NbPt6Ga in P4/mmm by r2SCAN => r2SCAN-calculated λ × mean-squared phonon energy 24 meV², Allen–Dynes logarithmic average frequency 9.2 meV
CuGa3P2Se2 in Fmm2, carriers: electrons by PBEsol, with HSE06's band energies => electron mobility μ_e along the most favorable axis, from full electron–phonon matrix elements 1000 cm²/(V s), μ_w (n-type) 86 cm²/(V s), momentum relaxation time τ_m of electrons 110 fs, abs(S) at n_e = 10¹⁸ cm⁻³ (same model) 250 μV/K, acoustic phonon contribution to electron resistivity (to the nearest 5%) 10 %, electron density-of-states effective mass (HSE06) 0.20 m₀
TiO in Fm-3m by r2SCAN => current spin polarization P (majority minus minority) 0.00 %, smallest principal plasma frequency 5.64 eV, largest principal plasma frequency 5.64 eV, ρλ 7.6 10⁻¹⁶ Ω m², ρ_0λ along the optimal transport axis 7.6 10⁻¹⁶ Ω m², ρ_0λ along the worst transport axis 7.6 10⁻¹⁶ Ω m²
Sr5Bi2Te2S6 in P-3m1 by r2SCAN => atomic volume 29.6 Å³/atom
LiTi4N5 in C2/m by r2SCAN, with independent particles => imaginary refractive index k of the film at 365 nm 1.42, optical constant n of the film at a wavelength of 365 nm 2.89
Cu₂CdSiSe₂S₂ in Pmn2₁, #31, temperature: 600, bands: hse06, carriers: holes, doping: 19 by strained cells' levels (r2SCAN, without spin-orbit coupling) => deformation potential E_def of the valence band 1.4 eV
yttrium platinum germanide (Y₂PtGe) in Amm2, #38 by r2SCAN, from the optical spectrum => free-carrier plasma energy 3.13 eV
MgZn2S3 in Cmc21 by strained cells' stresses (r2SCAN) => longitudinal elastic stiffness given to AMSET 110 GPa
Ga₄GeAs₂Te in I-42m, #121 by r2SCAN+rVV10 => κ_L along the highest-κ direction at 300 K (r2SCAN, BTE) 17.41 W/(m·K)
SrAs2S4 in P1 by DD-r2SCANH with spin-orbit coupling => calculated band gap E_g 2.46 eV
rubidium praseodymium oxide (RbPrO₂) in R-3m, #166 by r2SCANh => crystallographic density D_x 5.58 g/cm^3, energy relative to competing phases -107 meV/atom
calcium copper sulfide (CaCu₂S₂) in P-3m1, #164 by r2SCAN+rVV10 => atomic volume 16.9 Å³/atom
Dy₂(CN₂)NBr in Cmmm, #65 by r2SCAN+rVV10 => modulus of rigidity 37.2 GPa, Young's modulus 99.1 GPa
ordered CdSe₀.₈S₀.₂ in P3m1, #156 by r2SCAN+rVV10 => atomic volume 27.7 Å³/atom
B2 FeCo by Meep, on r2SCAN => polarization extinction ratio (PER) of the wire grid at 365 nm 39.3 dB, optical transmission through the wire-grid polarizer (WGP) at 365 nm 66 %
Mg-Zn compound Mg₅Zn₆ in Cmmm, #65 by r2SCAN, for the best-conducting or the mean polarisation => lowest plasmon excitation energy (polarization-averaged or polarized along the best-conducting direction) 11.76 eV